Computed values

[PBEsol at r2SCAN's lattice] Si2N2O in Cmc21, No. 36, substitutional fluorine impurity at the oxygen site complexed with a substitutional fluorine impurity at the oxygen site, C1 geometry, q = 0: mean distance from F to 2 Si neighbours (for the defect's F with the longer distance to its nearest Si) = 1.796 Å, bond length F-Si (the shortest at the defect) = 1.773 Å